1. α-cristobalite SiO2(101) with 4.9 Q3 silanols (single Si-OH) per nm², reaction O-AlEt2* → O-Al(CH2CH2)* + C2H6 (hydrogen transfer between ligands; following O-H* + AlEt3 → O-AlEt2* + C2H6; the grafted Al is bonded to one O and one OH of the surface), surface cell area 1.63 nm²: r²SCAN+rVV10 length of the new Al-C bond in the product 1.89 Å